First-principles data

La3InTe6 in Pnnm, gap: HSE06, wavelength: 1550, height: 310
functional: MPB, on r²SCAN with the gap of HSE06
min. pitch of two adjacent waveguides operating at 1550 nm: 990 nm

tetragonal Al1 Ga3 P4 in I-42m
functional: MPB, on r²SCAN with the gap of HSE06
min. pitch of two adjacent waveguides operating at 1550 nm: 1261 nm

rhombohedral Be1 S2 Zn1 in R3m
functional: MPB, on r²SCAN with the gap of HSE06
min. pitch of two adjacent waveguides operating at 1550 nm: 1923 nm

cubic zinc sulfide
functional: MPB, on r²SCAN with the gap of HSE06
min. pitch of two adjacent waveguides operating at 1550 nm: 1897 nm

tetragonal Mg3 Te4 Zn1 in I-42m
functional: MPB, on r²SCAN with the gap of HSE06
min. pitch of two adjacent waveguides operating at 1550 nm: 1765 nm

hexagonal In4 S1 Te3 in P6_3mc, gap: G0W0, wavelength: 1550, height: 310
functional: MPB, on r²SCAN+rVV10 with the gap of G0W0@r²SCAN
min. pitch of two adjacent waveguides operating at 1550 nm: 1163 nm

orthorhombic Na2 O7 Si2 Zn2 in Ama2
functional: MPB, on r²SCAN with the gap of HSE06
min. pitch of two adjacent waveguides operating at 1550 nm: 5048 nm